Simulation summary

- CdHgZnTe3 (Cm): MACE-MPA-0+D3(BJ) (machine-learned potential) Hill-averaged shear modulus G_H 14.23 GPa, polycrystalline Young's modulus (Hill) 38.55 GPa, Poisson's ratio (Hill) 0.355, longitudinal sound speed in the polycrystalline material 3.137 km/s, transverse wave speed c_T in a polycrystalline solid 1.489 km/s, Θ_D (elastic) 155.8 K
- sinoite (Si2N2O), under 16 GPa: PBEsol+D3 calculated direct band gap 6.136 eV
- ordered Ge1.5Si1.5N4 (Pm), under biaxial strain of -0.8% in the (010) plane: DFT (PBEsol) m_e* 0.37 m0
- Ni3Ga2Sn2 (Cm): MACE-MPA-0 (machine-learned potential) bulk modulus 95 GPa
- TiTaNbRu3 (Pmm2), -2.25% biaxial strain in the (001) plane: DFT (PBEsol) calculated E_g 0.00 eV
- Ge2NPO (Cc), under biaxial strain of +2.4% in the (001) plane: DFT (PBEsol) (remark: doubtful) hole effective mass (harmonic mean over directions) 1.817 m0
- ordered Ga0.25Al0.5In0.25N (Pmm2): vdW-DF-C09 V/N 12.6 A^3/atom
- BiSbSe2I2 (Pmn21): PET-OMat-S+D3(BJ) (machine-learned potential) (remark: without LO-TO splitting) top zone-centre optical mode 205 1/cm
- KRuSn2O6 (P4/mmm): DFT (PBEsol) theoretical density 6.057 g cm⁻³, mean distance to the closest neighbouring atom 2.164 Å, lattice parameter a 4.015 Å, lattice constant c 8.055 Å, mean bond length between the Ru site and its 12 nearest neighbours 2.691 Å
- CaMgCuO3 (Imm2): MACE-MPA-0 (machine-learned potential) V/N 11.6 A^3/atom
- Na2La2Si3O10 (I4/mmm): DFT (r2SCAN) (remark: doubtful) hole effective mass (harmonic mean over directions) 1.284 m0
- NbC (F-43m), [111] axis strained uniaxially by +0.75%: DFT (PBE) average DOS within approximately ±0.2 eV of the Fermi level 0.499 states/eV per atom, ⟨v_F⟩ 5.324 10⁵ m/s, energy difference ΔE with respect to the unstrained lattice 0.382 meV/atom, stress along the uniaxial loading direction (positive for tension) 1.516 GPa